We ran DFT-PBEsol on V₄CP₃ in P6₃/mmc and found that its logarithmic mean energy of the phonons that couple is 35.2 meV and its product of λ and the phonons' mean square energy is 419 meV².
When Sr₄Si₄C₃ (021) in P2₁ is calculated with DFT-r2SCAN (remark: may be polar), the surface energy is 0.57 J/m2.